{"formula": "Sn4S2TeSe", "sg": "Pm", "xc": "LDA", "bulk elastic modulus [GPa]": 37}
{"formula": "FePb₂O₂F₂", "sg": "I4/mmm", "xc": "PBEsol", "bulk elastic modulus [GPa]": 94}
{"formula": "In₂Hf₂N", "sg": "R-3m", "xc": "PBEsol", "bulk elastic modulus [GPa]": 120}
{"formula": "TiK₂TeO₆", "sg": "Fm-3m", "xc": "PBEsol", "bulk elastic modulus [GPa]": 166}
{"formula": "ordered K₀.₅Rb₀.₅TlO", "sg": "Cm", "xc": "PBEsol", "bulk elastic modulus [GPa]": 23}
{"formula": "GaNaS₂", "sg": "I4/mcm", "xc": "HISS", "bulk elastic modulus [GPa]": 36}
{"formula": "Rb2Zn2OSeS", "sg": "Cm", "xc": "PBEsol", "bulk elastic modulus [GPa]": 32}
{"formula": "ordered Ba₀.₇₅Ca₀.₂₅Se", "sg": "Pm-3m", "xc": "PET-OMAD-S (machine-learned potential)", "bulk elastic modulus [GPa]": 40}
{"formula": "InPdSb", "sg": "Fmmm", "xc": "r2SCAN", "bulk elastic modulus [GPa]": 90}
{"formula": "SnMgSeO₆", "sg": "P312", "xc": "PBEsol", "bulk elastic modulus [GPa]": 123}
{"formula": "AuPt₂Ca₃", "sg": "P4/mmm", "xc": "PBEsol", "bulk elastic modulus [GPa]": 70}
{"formula": "ordered Fe₂As₀.₅P₀.₅", "sg": "Imma", "xc": "PET-OMat-S (machine-learned potential)", "remark": "not the ground state", "bulk elastic modulus [GPa]": 155}